We ran DFT (r2SCAN) on triclinic IrBaO5 (P-1) and found that its lattice parameter a is 4.834 Å, its b-axis length is 5.978 Å, its c is 6.884 Å, its volumetric mass density is 7.036 g/cc, its mean distance to the closest neighbouring atom is 1.968 Å and its min. internuclear distance is 1.798 Å.

We ran DFT-PBEsol on tetragonal Zn2Ni2Co2TiZr (P-4m2) and found that its density of states within about 0.4 eV of the Fermi energy is 0.617 states/eV per atom.

We ran PBEsol+DMFT on Mn3NiP4 (Pm) and found that its largest long-lived d-shell local moment in the paramagnetic state is 0.378 Bohr magnetons, its largest instantaneous d-electron local moment is 1.870 Bohr magnetons and its quasiparticle mass enhancement factor m*/m_b is 1.431.

We ran hybrid DFT (HSE06) on the (10-10) surface of Ti3ZnN (P63/mmc) (19.6 Å film) and found that its calculated bandgap energy is 0.0 eV.

We ran mBEEF on a Pb-for-Bi substitution (Pb_Bi) in hexagonal BiNiLa (P6_3/mmc) (1 in every 12 substituted) (remark: doubtful: the average over energy may be far from the value at the Fermi level itself, and can even change the other way) and found that its density of states within about 0.4 eV of the Fermi energy is 0.515 states/eV per atom.

We ran DFT-PBEsol on hexagonal Mg3Ca (P6_3/mmc) and found that its atomic volume is 26 Å3/atom.

We ran DFT (r2SCAN) on a Te-for-As substitution (Te_As) (site 2 of 4) in monoclinic In6NPAs4 (Pm) (1 in every 8 substituted) and found that its ΔE_sub is 0.2 eV.

When the (1 0 0) orthorhombic Al2GaAs3 surface (Pmn2_1) (slab thickness = 6.0 Å) is calculated with optB86b-vdW (remark: doubtful: it includes the strain energy of another functional's geometry), the specific surface energy is 0.9 J m⁻².

When a neutral In vacancy in a sheet of InNbO3 (30-atom cell) is calculated with DFT (r2SCAN) (remark: doubtful: differences from other cells or methods may come from unequal k-meshes, smearings or other settings), the maximum atom-resolved spin moment is 0.165 Bohr magnetons.

We ran vdW-DF2 on a neutral P interstitial (P_i) in tetragonal Pt5MnP (P4/mmm) (28-atom simulation cell) and found that its density of states within about 0.4 eV of the Fermi energy is 0.413 states/eV per atom, its spin polarization around the Fermi energy is 9.34 %, its cell spin magnetic moment is 17.09 Bohr magnetons and its maximum atom-resolved spin moment is 3.812 Bohr magnetons.

We ran AM05 on the (1 0 0) tetragonal PdRb2H4 surface (I4/mmm) (slab thickness = 12.0 Å) (remark: doubtful: it includes the strain energy of another functional's geometry) and found that its specific surface energy is 0.2 J m⁻².

We ran DFT (r2SCAN) on a neutral Mn-on-Fe antisite (site 2 of 2) in MnFe3N4 (I-42m) (32-atom cell) (remark: doubtful) and found that its density of states within about 0.4 eV of the Fermi energy is 0.564 states/eV per atom, its spin polarization around the Fermi energy is -10.62 %, its cell spin magnetic moment is 9.457 Bohr magnetons and its maximum atom-resolved spin moment is 2.274 Bohr magnetons.

When the (1 0 0) tetragonal Ni4Pd3Co surface (I4/mmm) (slab thickness = 9.2 Å) is calculated with HISS, the calculated bandgap energy is 0.0 eV.

We ran optB88-vdW on a Ba-for-Sr substitution (Ba_Sr) (14-fold site) in orthorhombic PdSr3 (Cmcm) (1 in every 18 substituted) (remark: doubtful: it includes the strain energy of another functional's geometry) and found that its ΔE_sub is 0.1 eV.

When the (0 1 0) face of monoclinic disodium cyanamide (Na2CN2) (C2/m) (slab thickness = 4.9 Å) is calculated with DFT-PBEsol, the specific surface energy is 0.3 J m⁻².

When the (0 1 0) monoclinic CuAg5 surface (Cm) (slab thickness = 7.1 Å) is calculated with PET-MAD-S 1.6 (machine-learned potential), the specific surface energy is 1.1 J m⁻².

We ran DFT-PBEsol on rhombohedral Ti3VC3N (R3m) and found that its atomic volume is 9 Å3/atom.

We ran optB86b-vdW on monoclinic Si2C3 (Cm) (remark: doubtful: it includes the strain energy of another functional's geometry) and found that its formation enthalpy is 0.2 eV per atom.

When the neutral Cu vacancy (V_Cu) in cubic ZnCuNiZr (F-43m) (32-atom cell, chemical potentials of the pure elements) is calculated with hybrid DFT (HSE06) (remark: doubtful: it includes the strain energy of another functional's geometry), the formation enthalpy is 0.2 eV.

When the neutral Te vacancy (V_Te) (site 3 of 3) in trigonal Ga7InTe3Se5 (P3m1) (48-atom simulation cell) is calculated with r²SCAN+D3(BJ), the average outward breathing displacement of the defect's nearest neighbours is -0.430 Å and the largest displacement of a host atom is 0.452 Å.

When the (11-20) trigonal CdBeSSe surface (P3m1) (slab thickness = 9.5 Å) is calculated with DFT-PBEsol, the CBM depth below vacuum is 3.7 eV.

We ran DFT (r2SCAN) on monoclinic GaIn3Tl4C6 (Pm) and found that its calculated bandgap energy is 0.0 eV.

We ran DFT (r2SCAN) on a Mn-for-Cu substitution (Mn_Cu) in tetragonal CFTS (Cu2FeSnS4) (I-42m) (1 in every 8 substituted) (remark: not the ground state) and found that its ΔE_sub is -0.4 eV.

We ran WC on monoclinic Y4N2STe2 (C2/m) and found that its formation enthalpy is -1.8 eV per atom.